Calculated properties

formula, system, method, remark, intrinsic E_c from the steepest slope of the path (forward) [MV/cm], "intrinsic switching field from the maximum slope of the energy path, backward [MV/cm]"
"beryllium-doped HfO₂ in the polar Pca2_1 phase, Be on 3.12% of cation sites with compensating V_O on 1.56% of O sites", "biaxially strained (-2%) (111) film, single Hf₃₁BeO₆₃ SQS, coherent polarization reversal through the tetragonal structure", DFT (LDA), the same calculation in r2SCAN+rVV10 missed its lab check; the tetragonal structure is distorted; real films switch at far lower fields, 14.5, 15.4
"Sn-substituted Pca2₁ HfO₂, 6.25% of cation sites", "film orientation (111), biaxial strain 0%, one Hf₃₀Sn₂O₆₄ SQS, switching path: uniform, polar ↔ spacer layer swap", DFT (LDA), the same calculation in r2SCAN+rVV10 missed its lab check; real films switch at far lower fields, 17.1, 17.0